[PBEsol] AlB₃N₄, isolated sheet (remark: doubtful: it includes the strain energy of another functional's geometry): energy of mixing from BN and AlN as such sheets = 258.8 meV/atom
[PBEsol] Al₂BN₃, isolated sheet (remark: doubtful: the cell and its end members may not have kept one structure): energy of mixing from BN and AlN as such sheets = 103.5 meV/atom
[PBE] Al3BN4, sheet (remark: doubtful: the cell and its end members may not have kept one structure): energy of mixing from BN and AlN as such sheets = 196.3 meV/atom
[rVV10] AlBN₂, isolated sheet (remark: doubtful: it includes the strain energy of another functional's geometry): energy of mixing from BN and AlN as such sheets = 290.0 meV/atom